We ran DFT-r2SCAN on TiRh2 (space group Pnma) and found that its E_f is -0.79 eV/atom.
When LaPt2Al2 (space group P4/nmm) is calculated with DFT-PBEsol, the E_f is -1.08 eV/atom.